r2SCAN run on glassy (Ta₂O₅)₀.₃₅(TiO₂)₀.₅₇₁(Ga₂O₃)₀.₀₇₉ (remark: a learned potential made the glass) finished: static dielectric constant = 20.9
r2SCAN with HSE06's shift run on glassy (HfO₂)₀.₃₄₉(ZrO₂)₀.₃₄₉(Ta₂O₅)₀.₁₆₃(TiO₂)₀.₁₄ (remark: a learned potential made the glass) finished: calculated Tauc gap = 4.45 eV, refractive index at 633 nm = 2.141
r2SCAN+D3 run on glassy Ga₁₀Si₈Te₁₂.₃Se₆₉.₇ (remark: a learned potential made the glass) finished: formation energy = -0.187 eV/atom
r2SCAN run on amorphous Al57Y33Hf10 oxynitride with 39% N (remark: a learned potential made the glass) finished: static dielectric constant = 14.1
r2SCAN with HSE06's shift run on glassy Ge₂₈Si₂₃Se₄₉ (remark: a learned potential made the glass; this method failed a lab check: Tauc gap, between like materials) finished: calculated Tauc gap = 1.23 eV
r2SCAN run on glassy (SiO₂)₀.₇(CaO)₀.₃ (remark: a learned potential made the glass) finished: static dielectric constant = 6.29
HSE06 run on glassy (SiO₂)₀.₈₅₁(Y₂O₃)₀.₁₄₉ (remark: a learned potential made the glass) finished: calculated gap with tail states = 5.86 eV
r2SCAN run on a-Zr₆₆Ni₃₄ (remark: a learned potential made the glass) finished: density = 7.130 g/cm³, mean coordination = 12.3, mean bond length = 2.988 Å, formation energy = -0.192 eV/atom